DFT results

Formula	Space group	Functional	N(EF) [per eV per atom]
Ge1 In1 Pb2 S5	Cmc2_1	DFT (r2SCAN)	0.12
Ca4 Hg1 Sn2	R-3m	DFT (r2SCAN)	0.022
Ag1 Co1 Cr4 Se8	F-43m	DFT (r2SCAN)	0.45
Ag1 As1 Eu1	P6_3/mmc	DFT (r2SCAN)	0.10
Sc6SnSb5	C2/m	r2SCAN+rVV10	0.22
Pd4 Si1 Y1	Cmmm	DFT (r2SCAN)	0.44
Pd5 Sb2 Te2	C2/m	DFT (r2SCAN)	0.41
Au1 La2 Ni1	P2_1/m	DFT (r2SCAN)	0.79
Ca2AgGa	Amm2	DFT (r2SCAN)	0.83
IrCu3Zn4	Pmma	DFT (r2SCAN)	0.33
Ir6 Mg1 Sc5	Immm	DFT (r2SCAN)	0.26
La3Fe2Sn4	C2/m	DFT (r2SCAN)	0.53
La6 P1 S2 Te3	C2/m	r2SCAN+rVV10	0.38
Cu3 La3 Si1	C2/m	DFT (r2SCAN)	0.66
Sm2Cu2In	P4/mbm	DFT (r2SCAN)	0.71
Ir6 O19 Sr4	I23	DFT (r2SCAN)	0.20